First-principles data

Task: estimate the optB88-vdW result for the (100) surface of Ta4NbGe3 (I4/mcm) (10.1 Å film) (remark: doubtful: it includes the strain energy of another functional's geometry).
Answer: surface energy per unit area 2.54 J m-2